First-principles data

compound, symmetry, system, theory, remark, result
hexagonal Hg-Sc-Au compound HgScAu, P-62m, -, PET-OMat-S (machine-learned potential), -, arithmetic mean of the Voigt and Reuss shear moduli 32.43 GPa; modulus of elasticity (Hill average) 87.19 GPa; elastic stiffness coefficient c11 151.0 GPa; elastic stiffness coefficient c12 92.75 GPa; elastic stiffness coefficient c13 71.45 GPa; elastic stiffness coefficient c33 99.60 GPa
rhombohedral platinum manganese lead oxide PtMnPb2O6, R-3, -, PET-OMat-S (machine-learned potential), -, "arithmetic mean of the Voigt and Reuss shear moduli 27.53 GPa; modulus of elasticity (Hill average) 74.60 GPa; Poisson's ratio (Voigt–Reuss–Hill average) 0.355; speed of sound (longitudinal, polycrystalline) 3.572 km/s; polycrystalline transverse sound velocity 1.694 km/s; θD from elastic constants 240.3 K"
trigonal PoAsBr, P3m1, -, rev-vdW-DF2, -, arithmetic mean of the Voigt and Reuss shear moduli 19.79 GPa; modulus of elasticity (Hill average) 50.44 GPa; elastic stiffness coefficient c11 72.65 GPa; elastic stiffness coefficient c12 20.72 GPa; elastic stiffness coefficient c13 25.75 GPa
tetragonal cadmium hafnium nitride CdHfN2, I4_1/amd, -, PET-MAD-S 1.6 (machine-learned potential), -, arithmetic mean of the Voigt and Reuss shear moduli 93.90 GPa; modulus of elasticity (Hill average) 241.0 GPa; elastic stiffness coefficient c11 370.1 GPa; elastic stiffness coefficient c12 177.2 GPa; elastic stiffness coefficient c13 128.4 GPa; elastic stiffness coefficient c33 188.8 GPa
hexagonal Zr-Fe-In compound Zr2FeIn3, P6_3/mmc, -, MACE-MPA-0 (machine-learned potential), not the ground state, arithmetic mean of the Voigt and Reuss shear moduli 47.55 GPa; modulus of elasticity (Hill average) 120.7 GPa; elastic stiffness coefficient c11 137.1 GPa; elastic stiffness coefficient c12 55.68 GPa; elastic stiffness coefficient c13 59.95 GPa; elastic stiffness coefficient c33 164.2 GPa
triclinic W-Rh-Co-Al compound W2Rh2CoAl5, P1, P1 atomic arrangement, PET-OMat-S (machine-learned potential), -, "arithmetic mean of the Voigt and Reuss shear moduli 72.99 GPa; modulus of elasticity (Hill average) 191.6 GPa; Γ-point frequency of the computational cell's topmost phonon branch 388.7 cm-1; energy relative to the C2/m ordering -0.119 meV atom⁻¹; Poisson's ratio (Voigt–Reuss–Hill average) 0.313; speed of sound (longitudinal, polycrystalline) 5.445 km/s"
monoclinic RnF3, P2_1/c, -, PET-MAD-S 1.6+D3(BJ) (machine-learned potential), -, arithmetic mean of the Voigt and Reuss shear moduli 10.94 GPa; modulus of elasticity (Hill average) 27.05 GPa; Poisson's ratio (Voigt–Reuss–Hill average) 0.236
triclinic C6H23N3NiO7Te, P-1, -, rVV10, -, arithmetic mean of the Voigt and Reuss shear moduli 6.62 GPa; modulus of elasticity (Hill average) 17.82 GPa; max. atomic spin moment ms 1.555 μB; Poisson's ratio (Voigt–Reuss–Hill average) 0.347
Mg2LaBiO6, R3, -, DFT (r2SCAN), -, arithmetic mean of the Voigt and Reuss shear moduli 63.40 GPa; modulus of elasticity (Hill average) 160.8 GPa; elastic stiffness coefficient c11 230.7 GPa; elastic stiffness coefficient c12 96.89 GPa; elastic stiffness coefficient c13 62.02 GPa
cubic lead hafnium titanium oxide Pb2HfTiO6, Fm-3m, -, MACE-MPA-0+D3(BJ) (machine-learned potential), -, arithmetic mean of the Voigt and Reuss shear moduli 71.56 GPa; modulus of elasticity (Hill average) 189.4 GPa; elastic stiffness coefficient c11 309.9 GPa; elastic stiffness coefficient c12 112.8 GPa; elastic stiffness coefficient c44 57.65 GPa; Poisson's ratio (Voigt–Reuss–Hill average) 0.323
tetragonal Fe-Ru-Zn compound Fe2Ru9Zn, P4/mmm, -, PET-OMat-S (machine-learned potential), -, arithmetic mean of the Voigt and Reuss shear moduli 116.6 GPa; modulus of elasticity (Hill average) 299.4 GPa; elastic stiffness coefficient c11 337.6 GPa; elastic stiffness coefficient c12 173.3 GPa; elastic stiffness coefficient c13 177.8 GPa; elastic stiffness coefficient c33 343.0 GPa
1T-Sc2CCl2, -, -, DFT-LDA, -, arithmetic mean of the Voigt and Reuss shear moduli 29.46 GPa; modulus of elasticity (Hill average) 74.17 GPa; elastic stiffness coefficient c11 189.3 GPa; elastic stiffness coefficient c12 45.47 GPa; elastic stiffness coefficient c13 12.52 GPa
Cu7Pb, Fm-3m, -, GFN1-xTB (tight binding), -, arithmetic mean of the Voigt and Reuss shear moduli 18.90 GPa; modulus of elasticity (Hill average) 52.23 GPa; elastic stiffness coefficient c11 88.46 GPa; elastic stiffness coefficient c12 66.11 GPa; elastic stiffness coefficient c44 26.89 GPa; Poisson's ratio (Voigt–Reuss–Hill average) 0.382
orthorhombic PbSiGe2, Pmm2, in the SnSiGe2 lattice, MACE-MPA-0 (machine-learned potential), -, "arithmetic mean of the Voigt and Reuss shear moduli 20.05 GPa; modulus of elasticity (Hill average) 55.04 GPa; Poisson's ratio (Voigt–Reuss–Hill average) 0.373; speed of sound (longitudinal, polycrystalline) 3.961 km/s; polycrystalline transverse sound velocity 1.785 km/s; θD from elastic constants 204.7 K"
tetragonal BaCa2ScO4F, I4/mcm, -, SevenNet-0 (machine-learned potential), -, arithmetic mean of the Voigt and Reuss shear moduli 44.01 GPa; modulus of elasticity (Hill average) 111.9 GPa; elastic stiffness coefficient c11 136.2 GPa; elastic stiffness coefficient c12 49.92 GPa; elastic stiffness coefficient c13 44.22 GPa; elastic stiffness coefficient c33 192.2 GPa
orthorhombic Ta-Mo-Pt compound TaMoPt4, Pmmm, -, MACE-MPA-0 (machine-learned potential), -, "arithmetic mean of the Voigt and Reuss shear moduli 114.7 GPa; modulus of elasticity (Hill average) 300.6 GPa; Poisson's ratio (Voigt–Reuss–Hill average) 0.311; speed of sound (longitudinal, polycrystalline) 4.752 km/s; polycrystalline transverse sound velocity 2.490 km/s; θD from elastic constants 330.3 K"
tetragonal Mg4BiSe2Cl, I4/mmm, -, MACE-MPA-0 (machine-learned potential), -, arithmetic mean of the Voigt and Reuss shear moduli 24.01 GPa; modulus of elasticity (Hill average) 61.31 GPa; elastic stiffness coefficient c11 81.78 GPa; elastic stiffness coefficient c12 37.85 GPa; elastic stiffness coefficient c13 27.72 GPa; elastic stiffness coefficient c33 66.29 GPa
hexagonal Ti-Cd compound Ti2Cd, P6_3/mmc, -, MACE-MPA-0 (machine-learned potential), -, arithmetic mean of the Voigt and Reuss shear moduli 51.14 GPa; modulus of elasticity (Hill average) 132.3 GPa; elastic stiffness coefficient c11 193.8 GPa; elastic stiffness coefficient c12 86.14 GPa; elastic stiffness coefficient c13 49.30 GPa; elastic stiffness coefficient c33 206.5 GPa
orthorhombic Mo-Co-Pt-Ni compound Mo4CoPt2Ni, Amm2, -, MACE-MPA-0 (machine-learned potential), -, "arithmetic mean of the Voigt and Reuss shear moduli 85.14 GPa; modulus of elasticity (Hill average) 229.3 GPa; Poisson's ratio (Voigt–Reuss–Hill average) 0.347; speed of sound (longitudinal, polycrystalline) 5.282 km/s; polycrystalline transverse sound velocity 2.558 km/s; θD from elastic constants 353.3 K"
rhombohedral sodium vanadium telluride Na3VTe4, R3m, -, BEEF-vdW, -, arithmetic mean of the Voigt and Reuss shear moduli 6.14 GPa; modulus of elasticity (Hill average) 16.68 GPa; elastic stiffness coefficient c11 27.68 GPa; elastic stiffness coefficient c12 15.48 GPa; elastic stiffness coefficient c13 16.31 GPa
tetragonal Pd-Ni-In compound Pd2NiIn, P4/mmm, -, MACE-MPA-0 (machine-learned potential), -, arithmetic mean of the Voigt and Reuss shear moduli 52.70 GPa; modulus of elasticity (Hill average) 139.1 GPa; elastic stiffness coefficient c11 178.4 GPa; elastic stiffness coefficient c12 100.2 GPa; elastic stiffness coefficient c13 109.6 GPa; elastic stiffness coefficient c33 164.2 GPa
In2BiSbO8, Immm, -, DFT (PBEsol), -, "arithmetic mean of the Voigt and Reuss shear moduli 64.36 GPa; modulus of elasticity (Hill average) 170.3 GPa; Poisson's ratio (Voigt–Reuss–Hill average) 0.323; speed of sound (longitudinal, polycrystalline) 5.779 km/s; polycrystalline transverse sound velocity 2.954 km/s; θD from elastic constants 420.0 K"
tetragonal Au-Zn-Al compound Au5Zn4Al, P4/mmm, -, PET-OMAD-S (machine-learned potential), -, arithmetic mean of the Voigt and Reuss shear moduli 17.48 GPa; modulus of elasticity (Hill average) 50.14 GPa; elastic stiffness coefficient c11 130.5 GPa; elastic stiffness coefficient c12 125.2 GPa; elastic stiffness coefficient c13 125.2 GPa; elastic stiffness coefficient c33 133.0 GPa
FeS, P-6m2, on the lattice of TiS, PET-OMat-S (machine-learned potential), -, arithmetic mean of the Voigt and Reuss shear moduli 41.90 GPa; modulus of elasticity (Hill average) 86.05 GPa; elastic stiffness coefficient c11 90.47 GPa; elastic stiffness coefficient c12 5.96 GPa; elastic stiffness coefficient c13 -15.86 GPa; elastic stiffness coefficient c33 145.9 GPa